Calculated properties

| crystal | symmetry | case | functional | density of electronic states g(E) within roughly 0.4 eV on either side of the Fermi level [states/eV per atom] |
|---|---|---|---|---|
| In3Se4 | R-3m | S substituting for Se (3-fold site), 1 in 16 | rVV10 | 0.208 |
| Si5CGe4 | Cm | - | GFN1-xTB (tight binding) | 0.072 |